Compound & Symmetry & Theory & Result \\
\hline
BaCuSi$_{2}$As$_{3}$ & P$\bar{6}$2m & a learned potential & energy of the lowest competing structure found in a search relative to this crystal (both relaxed with a machine-learning potential, not DFT) -63 meV/atom \\
Sm$_{3}$Ga$_{5}$HfO$_{14}$ & P1 & DFT (r2SCAN) & formation energy per atom -2.85 eV atom⁻¹ \\
ZnGaAlSe$_{4}$ & I$\bar{4}$ & DD-r2SCANH with spin-orbit coupling & E$_{g}$^dir − E$_{g}$ (DD-r2SCANH) 0.00 eV \\
Pt4Se2SCl2 & I-4m2 & hybrid DFT (HSE06) & calculated minimum direct band gap 1.70 eV \\